DFT results

* AsP₃ (No. 160), -2.25% biaxial (0001) strain at constant perpendicular cell length: HSE06+D3(BJ) calculated band-gap energy 0.0 eV
* ordered CuIn₀.₅Ga₀.₅Se₂ (No. 82): DD-RSH-CAM calculated band-gap energy 2.5 eV
* Na₃TeF (No. 221), (001) in-plane biaxial strain of +1%: DFT (r2SCAN) calculated band-gap energy 3.0 eV
* TiPt2S2Se4 (Cm), on the lattice of ZrPt2S2Se4: M06-SX calculated band-gap energy 1.4 eV
* C₁₅H₇Cl₂N₄O₂ (No. 14), at a pressure of 0.5 GPa: DFT (LDA) calculated band-gap energy 0.3 eV
* NiIn₂O₄ (No. 74): PBEsol+DMFT calculated band-gap energy 1.9 eV
* SnIBr₂ (No. 12): r2SCANh calculated band-gap energy 2.9 eV
* ordered Zr₀.₅Ti₀.₅Te₂ (No. 10): PBEsol+DMFT calculated band-gap energy 0.0 eV